Calculated properties

compound; space group; functional; result
trigonal Ac₃Ga₅InO₁₄; P321, #150; DFT-r2SCAN; density of states at the Fermi level 0.45 per eV per atom
monoclinic GeRh₄V₃; P2₁, #4; DFT-r2SCAN; magnetic moment per atom 0.00 μB per atom
orthorhombic Ag₄S₅SeTe₂; Amm2, #38; r2SCAN+rVV10; "reflectivity (450 nm) 37 %; reflectivity (550 nm) 32 %; reflectivity (633 nm) 34 %; reflectivity (650 nm) 35 %"
hexagonal O₁₂RbSe₂V₃; P6₃, #173; DFT-HSE06; calculated bandgap energy 4.04 eV